1. the gas-phase dissociative electron attachment e⁻ + BMe2(NMe3) → BMe(NMe3) + CH3⁻: ωB97M-V//ωB97X-D3(BJ) (remark: not checked against measurements) minimum energy thermochemically required for the reaction at 0 K 3.57 eV
2. the gas-phase dissociative electron attachment e⁻ + CF3OCHF2 → CHF2O⁻ + CF3, parent molecule: difluoromethyl trifluoromethyl ether: CCSD(T)//ωB97X-D3(BJ) (remark: not checked against measurements) minimum energy thermochemically required for the reaction at 0 K 0.78 eV
3. gas-phase DEA channel AgCl(PH$_3$) + e⁻ → AgCl⁻ + PH$_3$: PBE0-D3(BJ)//ωB97X-D3(BJ) (remark: not checked against measurements) minimum energy thermochemically required for the reaction at 0 K -0.18 eV
4. the gas-phase dissociative electron attachment e⁻ + GeH2F2 → GeHF2 + H⁻: PBE0-D3(BJ)//ωB97X-D3(BJ) (remark: not checked against measurements) minimum energy thermochemically required for the reaction at 0 K 2.81 eV
5. dissociative ionization of gas-phase RuCl2(NH2) by electron impact to give RuCl(NH2)⁺ + Cl + 2e⁻: PBE0-D3(BJ)//ωB97X-D3(BJ) (remark: not checked against measurements) minimum energy thermochemically required for the reaction at 0 K 11.51 eV
6. the gas-phase dissociative ionization e⁻ + InMePh → InMe + Ph⁺ + 2 e⁻: ωB97M-V//ωB97X-D3(BJ) (remark: not checked against measurements) minimum energy thermochemically required for the reaction at 0 K 9.63 eV
7. reaction MoCl$_4$(NH$_2$)(g) + e⁻ → MoCl$_4$⁻(g) + NH$_2$⁺(g) + e⁻: B2GP-PLYP-D3(BJ)//ωB97X-D3(BJ) (remark: not checked against measurements) minimum energy thermochemically required for the reaction at 0 K 10.71 eV
8. reaction CHF$_2$I(g) + e⁻ → CF$_2$I⁺(g) + H(g) + 2e⁻: PBE0-D3(BJ)//ωB97X-D3(BJ) minimum energy thermochemically required for the reaction at 0 K 12.14 eV
9. gas-phase electron-impact dissociative ionization Al(O$_2$CH) + e⁻ → O$_2$CH⁺ (rearranged) + Al + 2e⁻: r2SCAN-D4//ωB97X-D3(BJ) (remark: not checked against measurements) minimum energy thermochemically required for the reaction at 0 K 12.84 eV
10. reaction VO(OH)$_2$(g) + e⁻ → V(OH)$_2$(g) + O⁻(g): CCSD(T)//ωB97X-D3(BJ) (remark: not checked against measurements; some of this molecule's thresholds have a large triples correction) minimum energy thermochemically required for the reaction at 0 K 4.87 eV
11. gas-phase dissociative electron attachment e⁻ + Si(vinyl)F2 → SiF2⁻ + C2H3: CCSD(T)//ωB97X-D3(BJ) (remark: not checked against measurements) minimum energy thermochemically required for the reaction at 0 K 1.81 eV
12. gas-phase dissociative electron attachment e⁻ + Cu(NMe2) → Cu⁻ + NMe2: ωB97M-V//ωB97X-D3(BJ) (remark: not checked against measurements) minimum energy thermochemically required for the reaction at 0 K 0.77 eV
13. the gas-phase ion-pair formation e⁻ + YCl3(NH3) → YCl2(NH3)⁺ + Cl⁻ + e⁻: B2GP-PLYP-D3(BJ)//ωB97X-D3(BJ) (remark: not checked against measurements) minimum energy thermochemically required for the reaction at 0 K 7.78 eV
14. gas-phase dissociative ionization e⁻ + PCl2(OEt) → PCl(OEt) + Cl⁺ + 2 e⁻: B2GP-PLYP-D3(BJ)//ωB97X-D3(BJ) (remark: not checked against measurements) minimum energy thermochemically required for the reaction at 0 K 16.39 eV
15. gas-phase dissociative ionization e⁻ + RhCp(CO)(CNMe) → RhCp(CO) + CNMe⁺ + 2 e⁻, CNMe: methyl isocyanide: B2GP-PLYP-D3(BJ)//ωB97X-D3(BJ) (remark: not checked against measurements; a ground state's spin is unsure) minimum energy thermochemically required for the reaction at 0 K 13.84 eV
16. ion-pair production in the gas phase (e + WOCl → WCl⁺ + O⁻ + e): r2SCAN-D4//ωB97X-D3(BJ) (remark: not checked against measurements) minimum energy thermochemically required for the reaction at 0 K 14.15 eV
17. ion-pair production in the gas phase (e + MoFCl → MoF⁺ + Cl⁻ + e): r2SCAN-D4//ωB97X-D3(BJ) (remark: not checked against measurements) minimum energy thermochemically required for the reaction at 0 K 8.76 eV
18. the gas-phase dissociative ionization e⁻ + PtF5 → PtF4 + F⁺ + 2 e⁻: ωB97M-V//ωB97X-D3(BJ) (remark: not checked against measurements) minimum energy thermochemically required for the reaction at 0 K 18.70 eV
19. gas-phase dissociative ionization e⁻ + MoO(OEt) → MoO⁺ + OEt + 2 e⁻: ωB97M-V//ωB97X-D3(BJ) (remark: not checked against measurements; a ground state's spin is unsure; a structure keeps a stray imaginary mode) minimum energy thermochemically required for the reaction at 0 K 11.98 eV
20. reaction PF$_2$Br(g) + e⁻ → PF$_2$⁺(g) + Br(g) + 2e⁻: ωB97M-V//ωB97X-D3(BJ) (remark: not checked against measurements) minimum energy thermochemically required for the reaction at 0 K 11.68 eV
21. gas-phase dissociative ionization e⁻ + WOF4(OMe2) → WF4(OMe2) + O⁺ + 2 e⁻: r2SCAN-D4//ωB97X-D3(BJ) (remark: not checked against measurements) minimum energy thermochemically required for the reaction at 0 K 21.54 eV
22. ion-pair production in the gas phase (e + NiClBr → NiBr⁺ + Cl⁻ + e): r2SCAN-D4//ωB97X-D3(BJ) (remark: not checked against measurements; a ground state's spin is unsure) minimum energy thermochemically required for the reaction at 0 K 9.21 eV
23. reaction BF$_2$I(g) + e⁻ → BFI(g) + F⁻(g): B2GP-PLYP-D3(BJ)//ωB97X-D3(BJ) (remark: not checked against measurements) minimum energy thermochemically required for the reaction at 0 K 3.69 eV
24. gas-phase dissociative electron attachment e⁻ + MoCl4(NMe2) → MoCl3(NMe2) + Cl⁻: B2GP-PLYP-D3(BJ)//ωB97X-D3(BJ) (remark: not checked against measurements; spin-contaminated) minimum energy thermochemically required for the reaction at 0 K -1.22 eV